r²SCAN predicts that a Zn atom (bonded to 4 O; 3.19 Å from the defect) (the higher in coupling of 2 such) at an O vacancy holding two H (charge 0; as two H on metals; the missing O was bonded to 2 In and 1 Ga; nearest metals Ga at 1.8 Å, In at 2.1 Å, Zn at 3.0 Å, In at 3.2 Å and Zn at 3.4 Å) in a-InGaZnO (In:Ga:Zn = 5:1:6) (remark: such values missed their lab check; a learned potential made the glass; includes a lasting rearrangement of the glass) has a ⁶⁷Zn quadrupolar coupling constant C_Q of -17.5 MHz and an electric-field-gradient (EFG) asymmetry η of 0.56. PBE0-D3(BJ)//ωB97X-D3(BJ) predicts that gaseous Ni(acac) (name: (acetylacetonato)nickel) (remark: not checked against measurements) has a first vertical ionization energy of 7.25 eV, an IE_ad of 7.14 eV, a vertical electron affinity of 0.25 eV, an adiabatic EA of 0.36 eV and a vertical electron detachment energy of the anion of 0.63 eV. transition-state theory on rev-vdW-DF2//r2SCAN+rVV10 predicts that the reaction [C2H3O2]* + MoCl5 → Cl* + [C2H3O2]MoCl4* at a full inhibitor layer of acetic acid (bound by AcOH + OH* → C2H3O2* + H2O; 5.7 per nm²), less one molecule per cell, on OH-terminated wz-CoO(0001), 5.7 bridge-bonded OH per nm², a model for cobalt's native oxide (1.40 nm² cell, gas at 10 Pa) (remark: not checked against measurements; from a constrained structure, not a true saddle; its electronic state is in doubt; this method nearly closes the oxide's gap; with estimated vibrations) has a log10 of the first-order rate constant for reaction of the adsorbed species, in s⁻¹, at 400 °C of 6.4. RPBE gives Sc impurity at the (112̄1) symmetric tilt boundary with [11̄00] tilt axis in hexagonal close-packed Ru (one solute atom per 0.84 nm²) (remark: only its sign in r2SCAN was checked against measurements) a change in Griffith work of interfacial separation per solute atom (Rice-Wang, negative if embrittling), solute kept at the site where cleavage finds it of -1.00 eV. DD-PBE0 on r2SCAN geometries predicts that an extra Mo atom in hydrogenated amorphous silicon, with 10% H (charge 0, mean over cells' lowest sites) (remark: not checked against measurements; a learned potential made the glass; the glass settled further in some cells) has an E_sol (ref. free Mo atom) of -5.48 eV. ωB97M-V/SMD//B3LYP-D4 predicts that the second transition state in the aqueous cleavage of the Si-N bond of Si(NHSiH3)(OH)2-NHSiH3 (a cluster model of silicon nitride) by acid hydrolysis with H3O⁺ (3 further explicit waters, etchant at 1 mol/L, associative path; at this point: H transfer) has a Wiberg bond order between the central Si and the leaving N of 0.77, a partial charge on the central Si from IAO population analysis of 1.81 e and a partial charge on the leaving nitrogen from intrinsic atomic orbital analysis of -1.19 e. PBEsol predicts that a freestanding 1.13 nm (111) film of cubic platinum (space group Fm3̄m) (5 atomic layers, 300 K, current along [10-1]) (remark: not checked against measurements) has a ballistic electrical conductance per unit transverse length of 28.8 G₀/nm, a ballistic electrical conductance divided by cross-section area of 1.97 ×10¹⁵ S/m², a ratio of ballistic conductance per cross-sectional area to that of the bulk of 0.922 and a σ/σ_bulk (same constant τ) of 0.699. rev-vdW-DF2//r2SCAN+rVV10 predicts that the reaction Cl(g) → Cl(surface) on Ir(111), with a quarter layer of O in fcc hollows (2×2), after adsorbing 3.9 Cl per nm² (1.02 nm² cell) (remark: r2SCAN+rVV10 missed its lab check) has an average reaction energy from zero to this coverage of -2.93 eV. r2SCAN+rVV10 predicts that the reaction Si-O + H2O → Si-OH + H-O of one molecule with one Si-O bond in HfSiO₄ in non-crystalline form (at one 1.59 Å bond picked for a low transition state, with the attacked Si bonded to 4 O, and the leaving O to 1 Si and 1 Hf at an angle of 117° to the bond, in the product) (remark: a learned potential made the glass; other bonds change too; the attacked bond doesn't fully break) has a q_Bader(attacked Si) of 3.25 e, a net Bader charge on the departing O of -1.43 e, a Bader charge on the O atom of the molecule of -1.38 e and a partial charge (Bader) on the transferred H of 0.70 e. optB88-vdW//r2SCAN+rVV10 gives the reaction RuO4 → RuO3* + O* at a full inhibitor layer of aniline (bound by aniline → C6H6N* + ½ H2; 5.4 per nm²), less one molecule per cell, on bare Cu(111) surface (1.48 nm² cell) (remark: not checked against measurements) a reaction energy from the separated reactants to the adsorbed products of -1.50 eV. r2SCAN+rVV10//rev-vdW-DF2 predicts that the reaction HCOOH* → HCO* + OH* on Mo(110) precovered with 1.7 PhEt per nm² (1.75 nm² cell, PhEt: ethylbenzene) (remark: the same calculation in rev-vdW-DF2 missed its lab check on clean surfaces' barriers; the search may have missed a lower arrangement of the layer) has an activation barrier relative to the adsorbed reactant of 0.41 eV and an Ea of the reverse step, with the products adsorbed apart as the reference of 1.86 eV. ωB97M-V/SMD//B3LYP-D4 gives the aqueous cleavage of the Si-O bond of Si(C3H7)(OH)2-OSiH3 (a cluster model of a low-k film or a silane's monolayer) by HF (3 further explicit waters, etchant at 1 mol/L, associative path) (remark: this method missed its lab check; in ωB97M-V/SMD it lies below a neighboring minimum, so is no barrier from that side) a ΔG of TS2 vs. separated reactants (H transfer, 25 °C) of 50.5 kJ mol⁻¹ and a Gibbs free energy of TS3 (Si-O bond cleavage) relative to the separated reactants at 25 °C of 44.8 kJ mol⁻¹. transition-state theory on optB88-vdW//r2SCAN+rVV10 gives the reaction [C4H10O3Si]H* + MoCl5 → [C4H10O3Si]MoCl4* + HCl at a full inhibitor layer of butyltrihydroxysilane (bound by Si(nBu)(OH)3 → SiC4H11O3* + ½ H2; 5.6 per nm²), less one molecule per cell, on bare TiN(100) surface (1.78 nm² cell, gas at 10 Pa) (remark: not checked against measurements; the adsorbed precursor is ionized, so this holds only at about one per cell; with estimated vibrations) an activation energy of the reaction from the adsorbed state, from the local Arrhenius slope at 400 °C of 1.81 eV and a log10 of the first-order rate constant for reaction of the adsorbed species, in s⁻¹, at 400 °C of -2.8. r2SCAN+rVV10 predicts that the reaction SiCl3* + H* → SiCl2* + HCl(g) (elimination from an adsorbed fragment; the group's Cl leaves with the other site's H, and its Si atom bonds to that site) at two bonded surface atoms (Ge-SiCl3 and Ge-H) on H-terminated Si(110) (except at the reaction site) (1.25 nm² cell) has a d(Si–Ge) of the new bond in the product of 2.36 Å. scalar-relativistic ωB97M-V predicts that an isolated pair of neutral O and I atoms (lowest electronic state found, classical scattering by the repulsive part of the potential, by centre-of-mass energy) (remark: not checked against measurements) has a transport cross-section σtr at E = 100 eV of 3.18 Å², a transport cross-section σtr at E = 300 eV of 1.91 Å², a transport cross-section σtr at E = 1000 eV of 0.922 Å² and a transport cross-section σtr at E = 3000 eV of 0.420 Å². LAK on r2SCAN geometries gives the 102 O atoms in a-InGaZnO (In:Ga:Zn = 1:4:1) (defect-free, quenched sample 2) (remark: such values missed their lab check; a learned potential made the glass) an absolute oxygen-17 quadrupolar coupling C_Q averaged over all oxygen atoms of 4.20 MHz, an average absolute nuclear quadrupole coupling constant (C_Q) of ¹⁷O for the 74 sites with 3-fold metal coordination of 4.69 MHz and an average absolute nuclear quadrupole coupling constant (C_Q) of ¹⁷O for the 27 sites with 4-fold metal coordination of 2.82 MHz. r2SCAN + T-matrix and Boltzmann transport gives a substitutional niobium impurity in elemental silicon (charge -1, 2 unpaired electrons, no free-carrier scattering) (remark: this method missed its lab check on dopants that give free carriers; leaves out scattering by the defect's spin or reorientation) a n_defect for a 10% reduction in κL at 300 K of 2.9e+18 per cm³ and a n_defect for a 50% reduction in κL at 300 K of 6.2e+19 per cm³. LAK on r2SCAN geometries predicts that an O atom (bonded to 1 In and 2 Ga at 1.86 to 2.11 Å) in non-crystalline InGaZnO₄ formed by cooling at 3 kelvin per picosecond (defect-free, quenched sample 7) (remark: such values missed their lab check; a learned potential made the glass) has a ¹⁷O quadrupole coupling C_Q (eQV_zz/h) of 5.38 MHz. r²SCAN predicts that an O atom (bonded to 3 In at 2.06 to 2.19 Å) in a-InGaZnO (In:Ga:Zn = 3:1:1) (defect-free, quenched sample 2) (remark: such values missed their lab check; a learned potential made the glass) has a ¹⁷O quadrupole coupling C_Q (eQV_zz/h) of 5.33 MHz and an electric-field-gradient (EFG) asymmetry η of 0.80. r²SCAN predicts that the Σ51 (117)[1-10] symmetric tilt grain boundary in diamond-cubic Ge (remark: not checked against measurements; may not be converged; may depend on the cell's size) has a work of separation, W_sep of 1.78 J m-2. RPBE//rev-vdW-DF2 gives Si/Ti-terminated Ti₅Si₃(0001) with adsorbed SiI₃ (remark: the same calculation in rev-vdW-DF2 missed its lab check; its magnetic state may differ from rev-vdW-DF2's; the program warned about an electronic state; some starts fell apart, so it may be short-lived) a formation energy E_f with respect to gaseous HI, SiH₄ and H₂ of -3.83 eV. r²SCAN predicts that an O atom (bonded to 2 Ga and 1 Zn; 2.55 Å from the defect) at interstitial H (charge -1; as a hydroxyl; nearest metals Zn at 2.5 Å, Zn at 2.5 Å, Zn at 2.5 Å, Ga at 3.2 Å and Ga at 3.2 Å) in amorphous In-Ga-Zn oxide (In:Ga:Zn = 1:2:1) (remark: not checked against measurements; a learned potential made the glass; metals trap two of the electrons, and in HSE06 such forms are almost never as stable as charge +1; includes a lasting rearrangement of the glass; without the cell's charged background, about 0.2 eV higher per unit of positive charge; with the core hole its sign may differ) has an initial-state contribution to the O 1s binding energy shift from the average over O atoms in the defect-free film of 0.43 eV and an initial-state O 1s core-level binding energy shift relative to the same atom in the defect-free structure of 0.07 eV. r2SCAN+rVV10 predicts that PhSH adsorbed on bare β-Mo2N(001) (coverage 0.69 per nm², intact) (remark: the surface is metastable, as it has a lower form; at best metastable, as a reacted form is lower in r2SCAN+rVV10) has a deformation energy of the surface of 0.91 eV, an adsorbate deformation energy of 1.92 eV, a ΔE_int of the deformed adsorbate and slab of -6.02 eV and an adsorption energy contribution from nonlocal vdW correlation of -0.84 eV. r2SCAN+rVV10 predicts that Cl₂ on β-Si₃N₄(0001) with surface coverages of 6.0 NH₂/nm² and 6.0 NH/nm² (coverage 0.67 per nm², intact) has a shortest bond from adsorbate Cl to surface N of 2.21 Å, a shortest H-bond distance r(H···Cl), surface N-H donor of 2.42 Å and a largest change in chlorine-chlorine bond length on adsorption of 0.215 Å.